Simulation summary

double perovskite Cs2InSbBr6 (under biaxial strain of -3% in the (111) plane, other dimensions fixed) was studied in PBEsol, where its energy relative to the unstrained cell equals 9.930 meV/atom and its mean in-plane stress, positive in tension equals -1.470 GPa.
Within PET-OMat-S (machine-learned potential), orthorhombic La2GaAl2As (No. 44) (+2.4% (001) biaxial strain) is found to have an energy relative to the unstrained cell of 8.850 meV/atom and a mean in-plane stress, positive in tension of 2.427 GPa.
cubic ordered Al0.75Ga0.25N (No. 221) (+0.75% (001) biaxial strain) was studied in MACE-MPA-0+D3(BJ) (machine-learned potential), where its energy relative to the unstrained cell equals 1.252 meV/atom and its mean in-plane stress, positive in tension equals 3.053 GPa.
Within PBE, monoclinic ordered Ge0.625Si0.375 (No. 8) (-4.5% (001) biaxial strain) is found to have an energy relative to the unstrained cell of 48.97 meV/atom and a mean in-plane stress, positive in tension of -7.874 GPa.
Within PBEsol, α-Ge3N4 (+1% (0001) biaxial strain) is found to have an energy relative to the unstrained cell of 2.740 meV/atom and a mean in-plane stress, positive in tension of 3.599 GPa.
trigonal ordered Ge0.75Si0.25 (No. 156) (-0.75% (0001) biaxial strain) was studied in PBEsol, where its energy relative to the unstrained cell equals 1.492 meV/atom and its mean in-plane stress, positive in tension equals -1.446 GPa.
A sheet of CdBrI (in-plane εxx = εyy = -0.8%) was studied in WC, where its energy relative to the unstrained cell equals 0.754 meV/atom and its mean in-plane stress, positive in tension equals -0.322 N/m.
monoclinic PtSSe (No. 12) (+1.5% (010) biaxial strain) was studied in PBE+D3(BJ), where its energy relative to the unstrained cell equals 3.329 meV/atom and its mean in-plane stress, positive in tension equals 1.907 GPa.
cubic Co (No. 225) ([111] axis strained uniaxially by +1%) was studied in MEAM (force field), where its energy relative to the unstrained cell equals 0.945 meV/atom and its uniaxial stress, positive in tension equals 2.732 GPa.
Within MACE-MPA-0 (machine-learned potential), tetragonal CdZnSn2Sb4 (No. 82) ([100] axis strained uniaxially by -3%) is found to have an energy relative to the unstrained cell of 1.927 meV/atom and a uniaxial stress, positive in tension of -0.573 GPa.
SrCd2As2 (P-3m1) (-1.2% biaxial strain in the (0001) plane) was studied in PBEsol, where its energy relative to the unstrained cell equals 3.066 meV/atom and its mean in-plane stress, positive in tension equals -1.525 GPa.
monoclinic HfZrBr4Cl4 (No. 3) ([100] axis strained uniaxially by +1.5%) was studied in PBE+D3(BJ), where its energy relative to the unstrained cell equals 0.536 meV/atom and its uniaxial stress, positive in tension equals 0.448 GPa.